Simulation summary

With r2SCAN, we obtain for monoclinic In$_{4}$Mg$_{2}$La$_{3}$ in #12 a colour parameter L* of 78, a CIELAB a* (+ red, − green) of 1, a color parameter b* of 1 and a CIELAB chroma C* of 1.
With r²SCAN+U, we obtain for monoclinic WSnFeO$_{6}$ in #15 a 5d-projected electron count per W site in the occupied bands of 3.0, an occupied W 5d band center relative to the valence band maximum of -5.81 eV, a 2p-projected electron count per O site in the occupied bands of 5.0 and an occupied O 2p band center relative to the valence band maximum of -4.06 eV.
Calculations on tetragonal Al$_{2}$Pt$_{9}$Fe in #123 with r2SCAN yield a shortest Fe–Pt distance of 2.75 angstrom, a shortest Pt–Al distance of 2.75 angstrom and a shortest Pt–Pt distance of 2.75 angstrom.
With r2SCAN, we obtain for monoclinic ordered CaHf$_{0.5}$Ti$_{0.5}$O$_{3}$ in #14 a binding energy per atom relative to free atoms (SOC included) of 6.73 eV/atom.
Calculations on C4H14Cl2N2OV in C2/c with r²SCAN+rVV10 yield an electric field gradient V$_{zz}$ at Cl of 9.34 ×10²¹ V/m², a η$_{Q}$(Cl) of 0.40, a magnitude of the Cl quadrupole coupling constant of 18.5 MHz and a Cl NQR frequency ν$_{NQR}$ (highest line) of 9.47 MHz.
Calculations on monoclinic Pt$_{4}$Ni$_{2}$Co$_{3}$ in #12 with r2SCAN yield an orbital-resolved DOS at E$_{F}$ for Co 3d (eV⁻¹ per Co atom) of 0.80, an orbital-resolved DOS at E$_{F}$ for Ni 3d (eV⁻¹ per Ni atom) of 0.81 and an orbital-resolved DOS at E$_{F}$ for Pt 5d (eV⁻¹ per Pt atom) of 0.36.
Calculations on monoclinic Mn$_{5}$LiCl$_{12}$ in #12 with r²SCAN+U+rVV10 yield a magnetization M of 1.33 μB per atom.
With r2SCAN, we obtain for BaAg2GaSn in P4/nmm a 5p-projected electron count per Ba site in the occupied bands of 6.0, a normalized first moment of the occupied Ba 5p projected density of states about E$_{F}$ of -13.78 eV, a 4d-projected electron count per Ag site in the occupied bands of 9.8, a normalized first moment of the occupied Ag 4d projected density of states about E$_{F}$ of -5.14 eV, a 4s-projected electron count per Ga site in the occupied bands of 1.5 and a normalized first moment of the occupied Ga 4s projected density of states about E$_{F}$ of -6.31 eV.
With r2SCAN, we obtain for Y4Ir7Sn6 in Im-3m a wavelength of the dip in reflectivity of 470 nm and a R$_{min}$ at the reflectivity dip of 48 %.
Calculations on CaPt2Sn in P63/mmc with r2SCAN yield a shortest Pt–Sn distance of 2.73 angstrom and a shortest Ca–Pt distance of 3.02 angstrom.
With r2SCAN, we obtain for monoclinic Mo$_{2}$YSbO$_{9}$ in #15 an avg. Bader charge (Y) of 2.37 e, an avg. Bader charge (Mo) of 2.75 e, an avg. Bader charge (Sb) of 2.02 e and an avg. Bader charge (O) of -1.10 e.
With r2SCAN, we obtain for orthorhombic ZnPtBa$_{2}$ in #38 a shortest Pt–Zn distance of 2.59 angstrom, a shortest Ba–Pt distance of 3.27 angstrom and a shortest Ba–Zn distance of 3.31 angstrom.
With r²SCAN shifted to the HSE06 gap, we obtain for LiInTeS4 in Imma a calculated absorption onset relative to the band gap of 0.54 eV, a photon energy hν at the 10 per micron onset of direct absorption of 2.36 eV, an α$_{direct}$ at λ = 589 nm of 4.8 per μm and an ideal solar cell efficiency η (thickness L = 0.5 μm, direct absorption) of 16.7 %.
With r2SCAN, we obtain for orthorhombic Sn$_{2}$Ca in #65 a DOS(E$_{F}$) of 0.37 per eV per atom.
With HSE06, we obtain for monoclinic ScAgSe$_{2}$ in #8 a calculated band-gap energy of 1.31 eV.
Calculations on monoclinic C$_{12}$H$_{12}$NO$_{2}$P in #4 with r²SCAN+rVV10 yield a 2p-projected electron count per C site in the occupied bands of 2.9, an occupied C 2p band center relative to the valence band maximum of -4.07 eV, a 1s-projected electron count per H site in the occupied bands of 0.6, an occupied H 1s band center relative to the valence band maximum of -5.36 eV, a 3p-projected electron count per P site in the occupied bands of 1.7 and an occupied P 3p band center relative to the valence band maximum of -5.28 eV.
With r²SCAN+rVV10, we obtain for CaFe(NO)(CN)5·4H2O in P-1 a hydrostatic pressure coefficient of the energy gap of 24.6 meV/GPa, a calculated bandgap volume deformation potential α$_{V}$ of -0.46 eV, a calculated slope of the minimum direct gap vs. ln(V/V$_{0}$) of -0.48 eV and a bulk modulus of elasticity of 18.9 GPa.
Calculations on BaBiP in Cmcm with r²SCAN+rVV10 yield a real permittivity ε′ at 633 nm of -4.3 and an ε$_{2}$ at 633 nm of 2.5.
Calculations on trigonal ScMnAgCl$_{6}$ in #163 with r²SCAN+U yield an average volume per atom of 23.9 Å^3/atom.
With r²SCAN+U, we obtain for FeSbO2 in R-3m an absolute local spin moment on Fe including SOC of 3.88 μB and an absolute local spin moment on O including SOC of 0.20 μB.
Calculations on orthorhombic CuFe$_{3}$ in #65 with r2SCAN (remark: metallic, and in good metals electrons carry most of the heat) yield a B/G of 2.51, a longitudinal elastic wave velocity (v$_{l}$) of 5.65 km s⁻¹, a transverse sound velocity of 2.88 km s⁻¹, an average sound velocity of 3.23 km s⁻¹, a Debye temperature (Θ$_{D}$) of 423 K and a κ$_{ph}$,min of 1.2 W/(m K).
Calculations on Sr2AgSi3 in Fmmm with r2SCAN yield a shortest Si–Si distance of 2.36 angstrom, a shortest Ag–Si distance of 2.51 angstrom, a shortest Sr–Si distance of 3.29 angstrom and a shortest Sr–Ag distance of 3.37 angstrom.
Calculations on tetragonal Ni$_{3}$Si in #139 with r2SCAN yield an unscreened Drude plasma energy of 3.87 eV, a lowest bare plasma energy over all polarisations of 3.63 eV, an energy of the lowest-lying plasmon of 19.84 eV, a plasmonic figure of merit −ε′/ε″ at 633 nm of 0.38, a solar absorptance of an opaque sample of 36 % and a daylight transmittance of a 10 nm film of 21 %.
Calculations on YBiTeO6 in P-31c with r2SCAN yield a hydrostatic pressure coefficient of the energy gap of 5.6 meV/GPa, a calculated bandgap volume deformation potential α$_{V}$ of -0.66 eV, a calculated slope of the minimum direct gap vs. ln(V/V$_{0}$) of -0.66 eV and a bulk modulus of elasticity of 119 GPa.
Calculations on monoclinic IrCuRbBr$_{6}$ in #5 with HSE06 yield a calculated E$_{g}$ (direct) of 1.45 eV and a bandgap calculated with spin–orbit coupling (SOC) of 1.32 eV.
Calculations on monoclinic PuLaNa$_{2}$O$_{6}$ in #14 with HSE06 yield a calculated E$_{g}$ (direct) of 3.33 eV.
With r2SCAN, we obtain for monoclinic BaZn$_{2}$As$_{2}$O$_{8}$ in #14 a 5p-projected electron count per Ba site in the occupied bands of 5.9, an occupied Ba 5p band center relative to the valence band maximum of -10.08 eV, a 3d-projected electron count per Zn site in the occupied bands of 9.9, an occupied Zn 3d band center relative to the valence band maximum of -3.66 eV, a 4s-projected electron count per As site in the occupied bands of 0.5 and an occupied As 4s band center relative to the valence band maximum of -8.19 eV.
Calculations on tetragonal MoMgSc in #129 with r2SCAN yield a volume-normalised absorption cross-section of a small spherical particle in water over 400–700 nm of 14 μm²/μm³ and a volume-normalised absorption cross-section of a small spherical particle in water over 700–1350 nm of 4.4 μm²/μm³.
Calculations on rhombohedral Sn$_{2}$Pd$_{3}$Na$_{2}$ in #166 with r2SCAN yield an average volume per atom of 19.9 Å^3/atom.
With r2SCAN, we obtain for hexagonal InSc$_{2}$ in #194 a stiffness coefficient c$_{11}$ of 131 GPa, a stiffness coefficient c$_{12}$ of 64.0 GPa, a stiffness coefficient c$_{13}$ of 27.3 GPa, a stiffness coefficient c$_{33}$ of 140 GPa and a stiffness coefficient c$_{44}$ of 44.2 GPa.
With r²SCAN+rVV10, we obtain for tetragonal NbLi$_{2}$KSe$_{4}$ in #121 a shortest Nb–Se distance of 2.41 angstrom, a shortest Li–Se distance of 2.65 angstrom and a shortest K–Se distance of 3.29 angstrom.
Calculations on orthorhombic AuYSi in #47 with r2SCAN yield a bandgap calculated with spin–orbit coupling (SOC) of 0.00 eV.